amorphous SiO2 surface bearing 4.1 OH per square nanometer, etch step (*O)3Si(OH) + H3PO4(g) → (*O)2Si(OH)(OPO(OH)2) + *OH (H3PO4 breaking the Si-O back bond), Si site with initial Si-O bond lengths of 1.59, 1.62, 1.64 and 1.65 Å, cleavage of the 1.65 Å bond, 1.45 nm² surface cell / HSE06-D3(BJ)//r2SCAN+rVV10 (remark: one patch of a glass that a learned potential made; one site of one small amorphous model; the surface is metastable, as it has a lower form) / computed thin-slab bandgap (before the etch step, surface states included): 7.32 eV / highest occupied level of the slab relative to the vacuum level before reaction: -9.09 eV / LUMO level of the slab before the etch step (E_vac = 0): -1.78 eV / computed thin-slab bandgap (transition state, surface states included): 7.09 eV / computed band gap of the thin slab with adsorbed products, including surface states: 6.94 eV
elementary step cyclo[CCH(O)CHCHCHCH]* → cyclo[CCCH(O)CHCHCH]* + H* on the Rh(211) surface / harmonic transition-state theory on rev-vdW-DF2 (remark: this method missed its lab check on barriers) / log10(k_f/s⁻¹) at 200 °C: 8.0 / log10(k_f/s⁻¹) at 300 °C: 8.9 / log10(k_f/s⁻¹) at 400 °C: 9.6 / log10 of the reverse reaction rate per site in s⁻¹ at unit coverages and 300 °C: 6.6
gaseous Al(CH3)ClI / ωB97X-D3(BJ) / electric dipole moment: 1.95 D
AlN(10-10), with one NH2 on each top Al and one H on each top N, reaction N-AlMe(OiPr)* + NH3 + NH3 → N-Al(NH2)(OiPr)* + CH4 + NH3 (co-reactant's ligand exchange; following N-H* + AlMe2(OiPr) → N-AlMe(OiPr)* + CH4; the grafted Al is bonded to one N and one NH2 of the surface), 0.93 nm² cell / RPBE//r2SCAN+rVV10 (remark: r2SCAN+rVV10 missed its lab check on barriers; a higher saddle may lie on the way; the saddle covers only a later part of the step) / activation energy from the adsorbed state: 1.76 eV / relative energy of the transition state (zero = separated reactants): 1.80 eV / reverse barrier from the adsorbed products: 2.37 eV / maximum uphill energy along the full pathway through desorption, from any state to any later one: 1.80 eV
amorphous Al2O3 surface bearing 7.2 OH groups per nm², Mo(CO)6 adsorbed on a full inhibitor layer of aniline (bound by aniline + OH* → C6H6N* + H2O; 4.5 per nm²), at a gas pressure of 10 Pa, in a 1.11 nm² simulation cell / transition-state theory on HSE06-D3(BJ)//r2SCAN+rVV10 (remark: not checked against measurements; one patch of a glass that a learned potential made; the slab has a lower form; with estimated vibrations) / log10 of the equilibrium fractional coverage of the molecular (non-dissociated) precursor state at 250 °C, ignoring its reactions: -9.5
Ge-doped wurtzite Zn0.67Mg0.33O with Ge on 2.08% of cation sites and charge-compensating vacancies on 2.08% of cation sites, zero stress, single Zn30Mg16GeO48 SQS, monodomain state / DFT-LDA (remark: not checked against measurements) / piezoelectric stress coefficient e33: 1.42 C/m² / piezoelectric stress coefficient e31: -0.61 C/m² / piezoelectric stress coefficient e15: -0.47 C/m² / effective e31 of a clamped film: -1.43 C/m²
beta-Si3N4, Sb-on-N substitution, charge -3, spin 1/2, on the N site with 3 Si at a mean 1.74 Å, about C1 symmetry, nucleus: Si with 4 N at 1.71 to 1.82 Å, 2.69 Å from the atom with the most spin / r2SCAN on HSE06 geometries (remark: this charge is never the stable one; the isotropic part lacks core polarization) / ²⁹Si Fermi contact term: -13.1 MHz / A_dip(²⁹Si) (A∥ = A_iso + 2A_dip): -5.07 MHz
Y-doped layered hexagonal GaN (33.3% of cation sites, layers held flat), +3% biaxial strain relative to the wurtzite phase's (0001) plane, one Ga32Y16N48 SQS cell / DFT-LDA (remark: not checked against measurements) / relative energy (wurtzite film = 0): 207.9 meV per formula unit
gaseous SiHClBr, name: bromochlorosilyl radical / ωB97X-D3(BJ) / Hirshfeld spin population ρ_spin(Cl): 0.10 / Hirshfeld spin population ρ_spin(Br): 0.12
reaction Si3H8* → SiH3SiH2* + SiH3* on Si-terminated tetragonal MoSi2(112) precovered with 12.1 O per nm², slab cell with a surface area of 1.24 nm² / rev-vdW-DF2 (remark: not checked against measurements; the surface itself rearranges; the layer has a lower arrangement that the search missed; may include a further rebuilding of the surface) / ΔE_rxn (species adsorbed separately): 0.06 eV
PtHg (P4/mmm, #123), r2SCAN-relaxed structure / DFT (r2SCAN) / Fermi velocity averaged over the Fermi surface: 12.1 ×10⁵ m/s
initially clean α-MoO3(010) surface with 3.1 O atoms per nm² each replaced by 2 F, 1.29 nm² slab cell / RPBE//r2SCAN+rVV10 (remark: a rebuilt layer, which a real surface needn't reach; the slab may be too thin) / shift of the vacuum level from the unmodified surface, relative to the potential deep in the slab: -0.36 eV
the reaction CH3CO* + O* → CH2CO* + OH* on Ni(111) / r2SCAN+rVV10//rev-vdW-DF2 (remark: the same calculation in rev-vdW-DF2 missed its lab check; the barrier may be too low, as DFT didn't follow the whole path) / energy barrier measured from the isolated adsorbed reactants: 0.98 eV
Ni + Lu system (two neutral atoms in free space), projectile: Ni, target: Lu at rest, energy: lab frame, scattering: classical, potential: repulsive part, state: lowest found / scalar-relativistic r2SCAN (remark: not checked against measurements) / nuclear stopping cross section per target atom at a projectile energy of 134 eV: 196 eV Å² / nuclear stopping cross section per target atom at a projectile energy of 401 eV: 389 eV Å² / nuclear stopping cross section per target atom at a projectile energy of 1335 eV: 768 eV Å² / nuclear stopping cross section per target atom at a projectile energy of 4006 eV: 1290 eV Å²
hydroxylated monoclinic HfO2(-111), with 2.3 terminal OH and 2.3 bridging OH per nm², S atom (bonded to 2 H, and to Hf of the surface; donating an H bond to O) of intact adsorbed H2S, coverage 0.76 per nm² / r2SCAN ΔSCF on r2SCAN+rVV10 geometries (remark: its lab check passed, but had no case like this) / S 2p3/2 XPS binding energy referred to the vacuum level of the surface before adsorption and calibrated to a single measured peak: 168.40 eV
zinc-blende SiGe, Cu-on-Si substitution, an ordered alloy, charge 0, spin 1/2, about Cs symmetry, nucleus: Si with 4 Ge at 2.40 to 2.41 Å, 5.99 Å from the atom with the most spin / PBEsol on HSE06 geometries (remark: not the lowest state that a search found; not HSE06's ground state; probably depends on the cell's size; a mean over unlike nuclei or directions; sensitive to the k-mesh) / Voronoi atomic spin population ρ: 0.037 electrons